[r2SCAN] Ti-Mn-Ir compound Ti₂MnIr in No. 6: magnetic moment per atom = 0.58 μB per atom
[r2SCAN] MgNO₅ScZr₂ in No. 1: magnetic moment per atom = 0.00 μB per atom
[r2SCAN] YIn2N3 in Cmc21: magnetic moment per atom = 0.00 μB per atom
[r2SCAN] Ca5Al6O14 in Cmc21: magnetic moment per atom = 0.00 μB per atom
[r2SCAN] barium gallium selenide (Ba₂GaSe₃) in No. 2: magnetic moment per atom = 0.00 μB per atom
[r²SCAN+D4] S₆Si₂Zr in No. 10: magnetic moment per atom = 0.00 μB per atom
[r2SCAN] lutetium cadmium tin oxide (Lu₆CdSnO₁₂) in No. 146: magnetic moment per atom = 0.00 μB per atom
[r2SCAN] Sr2TiGeO6 in I41/amd: magnetic moment per atom = 0.00 μB per atom
[r2SCAN] Co-Ni-Pd compound Co₁₁Ni₂Pd₃ in No. 221: magnetic moment per atom = 1.51 μB per atom
[r2SCAN] barium gold germanide (Ba₂Au₂Ge₁₅) in No. 82: magnetic moment per atom = 0.00 μB per atom
[r2SCAN] titanium germanide (Ti₇Ge) in No. 59 (remark: the magnetic order is undecided): magnetic moment per atom = 0.00 μB per atom
[r²SCAN+rVV10] scandium gold phosphide (Sc₂Au₃P₄) in No. 166: magnetic moment per atom = 0.00 μB per atom